When Na₃Li₂NbO₄(O₂) (space group C2/c, No. 15) is calculated with DFT-r2SCAN, the net magnetic moment μ is 0.00 μB per atom.